{"compound": "Ru monomer on a pseudomorphic Co monolayer supported on Ru(0001)", "method": "r2SCAN+rVV10", "remark": "not checked against measurements; a lower site may have been missed; the adatom is metastable, as it's lower once it enters or rearranges the surface; it's partly embedded in the top layer; functionals disagree on its spin; the added element's arrangement is assumed", "surface exchange barrier [eV]": 0.654}